{"formula": "FGeH5Rb2", "sg": "I4mm", "xc": "LDA", "volume [Å³/atom]": 14.1}
{"formula": "Br4Mo", "sg": "C2/m", "case": "+0.8% strain applied along the [001] axis", "xc": "r2SCAN+rVV10", "largest spin moment on one atom [μB]": 0.828}
{"formula": "C22H14N2O2S", "sg": "C2/c", "case": "+1.6% biaxial strain in the (100) plane", "xc": "HSE06+D3(BJ)", "remark": "doubtful", "hole mass (harmonic mean over directions) [m_e]": 5.551}
{"formula": "Cu4Fr3Rb", "sg": "Pmmm", "case": "(001)-plane biaxial strain: -1%", "xc": "HSE", "volume [Å³/atom]": 42.9}
{"formula": "AgBiTe2", "sg": "P4/mmm", "xc": "r2SCAN+rVV10", "energy of formation [eV/atom]": -0.08}
{"formula": "NaGaHfTe4", "sg": "Cm", "xc": "r²SCAN", "volume [Å³/atom]": 32.4}
{"formula": "Al4CdSe7", "sg": "C2/c", "xc": "r²SCAN", "hole mass (harmonic mean over directions) [m_e]": 0.674}
{"formula": "Co3Ni4RuSi4", "sg": "Pm", "xc": "GGA-PBEsol", "net moment [μB/atom]": 0.06}